First-principles data

* CH3Br adsorbed on Si-terminated ZrSi2(021) (axes c < a < b): optB88-vdW//rev-vdW-DF2 (remark: the same calculation in rev-vdW-DF2 missed its lab check on binding energies) adsorption Gibbs free energy ΔG_ads(T, p) at T = 200 °C and p = 10 Pa, harmonic approximation 0.51 eV, adsorption Gibbs free energy ΔG_ads(T, p) at T = 300 °C and p = 10 Pa, harmonic approximation 0.73 eV, adsorption Gibbs free energy ΔG_ads(T, p) at T = 400 °C and p = 10 Pa, harmonic approximation 0.95 eV
* amorphous indium gallium zinc oxide with an atomic ratio of In:Ga:Zn = 3:2:1, O atom (bonded to 3 In and 1 Zn; 3.00 Å from the defect) at interstitial H (charge +1; as a hydroxyl; nearest metals Zn at 2.4 Å, Ga at 2.5 Å, Zn at 2.5 Å, In at 2.9 Å and In at 3.1 Å): HSE06 on r2SCAN geometries (remark: such values missed their lab check; a learned potential made the glass; the sign means little, as η is near 1) C_Q(¹⁷O) -2.56 MHz
* wurtzite Al0.67Sc0.33N with C on 2.08% of the anion sites and O on 2.08% of the anion sites, stress-free, one quasi-random Al32Sc16CN46O cell, uniform polarization reversal through the layered hexagonal structure: DFT (r2SCAN) (remark: not checked against measurements) barrier height for polarization switching 92.2 meV per formula unit, energy difference between the reversed and initial states at fixed dopant positions 9.8 meV per formula unit, spontaneous polarization Ps (half the switched charge along c) 108.0 μC/cm2
* MgZnSe2 [P-4m2], interstitial As, an ordered alloy: hybrid DFT (HSE06) shortest As–Zn bond length, q = +1 2.36 Å, shortest As–Zn bond length, q = 0 2.36 Å, shortest As–Zn bond length, q = -1 2.33 Å
* tetragonal HfSiO4 [I41/amd, tetragonal], Sc-on-Hf substitution, total magnetization (μB): 2 for q = +1, 1 for q = 0: HISS + one-dimensional multiphonon theory with HSE06 coupling (remark: the same atoms are lower as another defect; a real capture probably passes through an excited state; such values missed their lab check badly, and real capture can be far faster) direct MPE hole capture cross section at room temperature (initial charge 0) 3.6e-15 cm²
* atomic O adsorbed on Rh(211) precovered with 1.7 (MeCp) per nm², 1.78 nm² cell: optB88-vdW//rev-vdW-DF2 (remark: the same calculation in rev-vdW-DF2 missed its lab check on clean surfaces; the layer has a lower arrangement that the search missed; the clean surface's cell may differ in width) E_ads − E_ads(clean surface), positive if weaker -0.02 eV
* BaF2 (111) surface, reaction BaH* + F* + SiH4(g) → BaH2* + SiH3F(g) at a top Ba atom (originally bonded to 7 F), 1.48 nm^2 surface supercell: r2SCAN+rVV10 (remark: not checked against measurements) reaction energy of ligand uptake 1.37 eV
* substrate-free brookite-type TiO2 film ((001) orientation, 6 cation layers), indices w.r.t. 9.2×5.4×5.1 Å cell, O swapped for 2 Cl on both sides, 1× per side per 50 Å²: one-shot HSE06 on r2SCAN+rVV10 orbitals and geometries (remark: this method missed its lab check; the k-mesh can miss a band edge) mean bulk-based ionization potential (IP) of the top and bottom surfaces 9.22 eV
* bromine-passivated Ge(100)-2×1 surface with one bromine atom on each dimer atom, etch step (*Ge)2(*GeBr)GeBr + H2O(g) → (*Ge)2(*GeBr)Ge(OH) + HBr(g) (H2O replacing Br), supercell cross-section 1.28 nm²: r2SCAN+rVV10 change in outward dipole moment per cell from the initial surface to the transition state -0.12 e Å, Hirshfeld partial charge on the reacting germanium in the transition state 0.18 e, Hirshfeld partial charge on the reacting bromine in the transition state -0.22 e, Hirshfeld partial charge on the reacting oxygen in the transition state -0.20 e, Hirshfeld partial charge on the reacting hydrogen in the transition state 0.06 e, Δμ per cell along the outward normal (final minus initial surface, any gaseous product removed) 0.02 e Å
* OH/NH-terminated β-Si3N4(0001) with 6.0 OH nm⁻² and 6.0 NH nm⁻², B atom (bonded to 3 Cl, and to O of the surface) of intact adsorbed BCl3, at a coverage of 0.67/nm²: HSE06 ΔSCF on r2SCAN+rVV10 geometries (remark: its lab check passed, but had no case like this; the surface is metastable, as it has a lower form; a bond of the surface opens) B 1s core-level binding energy (CLBE, from the surface's pre-adsorption vacuum level, aligned to one measured peak) 198.02 eV
* atomic H adsorbed on Ni/Si-terminated NiSi(111) precovered with 1.9 dmap per nm², 1.54 nm² cell, dmap: 1-dimethylamino-2-propoxide: RPBE//rev-vdW-DF2 (remark: the same calculation in rev-vdW-DF2 missed its lab check on clean surfaces; the layer rearranges into a lower form than its reference; the clean surface's cell may differ in width) E_ads − E_ads(clean surface), positive if weaker 0.01 eV
* the reaction Co(acac)3* → Co(CH3C(O)CHC(CH2)O)(acac)2* + H* on Si-terminated CoSi2(111) precovered with 2.0 acac per nm², 1.49 nm² cell, acac: acetylacetonate: optB88-vdW//rev-vdW-DF2 (remark: the same calculation in rev-vdW-DF2 missed its lab check on clean surfaces' barriers; it binds differently on the clean surface) change in transition-state energy from the clean surface, with both energies relative to the gas 0.07 eV
* diamond cubic Si [Fd-3m], Au on Si's site next to interstitial Cr, in its lowest form at each charge: DFT (r2SCAN) minimum eigenvalue of the elastic dipole tensor P(q = -1), electron chemical potential at the VBM (positive for a defect that expands the host) 1.3 eV, middle eigenvalue of the elastic dipole tensor, charge state -1, EF at the valence band maximum (positive for lattice expansion) 6.0 eV, largest principal value of the elastic dipole tensor in charge state -1 with the Fermi level at the VBM (positive for lattice expansion) 8.8 eV
* 4H-SiC, complex formed by an O interstitial defect and a Si antisite on the C site, most stable configuration of each charge state: hybrid DFT (HSE06) (remark: its two charges lie on unlike sites or axes; it may have changed its form; not checked against measurements) (+2/0) charge transition level above the VBM at +2% biaxial strain in the (001) plane 0.974 eV
* am-Al2O3 with 7.2 F per nm² of surface, ligand transfer F* + Si(CH3)3(NMe2) → NMe2* + SiF(CH3)3, which hands NMe2 to a top Al atom (originally bonded to 2 O and 2 F), 1.11 nm^2 surface supercell: r2SCAN+rVV10 (remark: this method missed its lab check on barriers; a higher saddle may lie on the way; one patch of a glass that a learned potential made; the surface is metastable, as it has a lower form) intrinsic barrier from the adsorbed state 1.07 eV, relative energy of the transition state, with the separated reactants as zero -0.22 eV, energy barrier of the back reaction from the adsorbed products 0.28 eV, effective barrier including desorption, defined as the largest rise from any state to a later state 1.18 eV
* Si2N2O with an amorphous structure, reaction Si-N + HCl → Si-Cl + H-N of one molecule with one Si-N bond, one 1.73 Å bond picked for low TS energy and forming Si–N–Si angles of 93° and 156°, with 1 O and 3 N on the attacked Si and 3 Si on the leaving N: r2SCAN on r2SCAN+rVV10 geometries (remark: barely checked against measurements; a learned potential made the glass; probably about 0.2 eV too low, to judge by coupled cluster on molecules; the attacked bond doesn't fully break; a higher saddle may lie on the way) barrier height ΔE‡ relative to the infinitely separated molecule and glass 1.29 eV, energy barrier relative to the most stable pre-reaction complex at the bond 0.65 eV